First-principles data

Mg2CdPAs (P3m1) by PBEsol+D3 → theoretical energy band gap 0.50 eV